Simulation summary

Hf4Zr2TiCrN4 [Imm2] was studied in DFT (LDA) (remark: doubtful: it includes the strain energy of another functional's geometry), where its energy of mixing from Hf2ZrTiN2 and Hf2ZrCrN2 in the Amm2 structure equals 13.33 meV/atom.